First-principles data

According to ωB97X-D3(BJ), gaseous Zr(SMe)4⁺ (doublet, cation of: tetrakis(methanethiolato)zirconium) has a shortest Zr–S bond length (central atom to ligand) of 2.348 Å, a max. central atom-ligand distance d(Zr-S) of 2.489 Å, a minimum bond angle θ(S–Zr–S) of 70 deg and a largest S–Zr–S bond angle of 127 deg.
According to ωB97X-D3(BJ), gaseous Zr(SH)2⁺ (doublet, cation of: bis(sulfanyl)zirconium) has a shortest Zr–S bond length (central atom to ligand) of 2.309 Å, a max. central atom-ligand distance d(Zr-S) of 2.336 Å and a bond angle ∠(S–Zr–S) of 102 deg.
At the PBE0-D3(BJ) level, gaseous [Zr(SH)4]2 shows a shortest Zr-S distance, centre to ligand of 2.423 Å, a max. Zr-S bond length (central atom to ligand) of 2.869 Å, an intrinsic atomic orbital partial charge on the central zirconium of 1.01 e, a net Bader charge on the Zr center of 2.17 e and a central atom–central atom distance of 3.524 Å.